crystal & symmetry & functional & remark & mixing energy relative to NaP$_2$BiSe$_6$ and AgP$_2$BiSe$_6$ in the P21 structure [meV atom⁻¹] \\
\hline
NaAgP$_4$Bi$_2$Se$_{12}$ & P1, #1 & DFT-PBEsol & doubtful: it includes the strain energy of another functional's geometry & 1.890 \\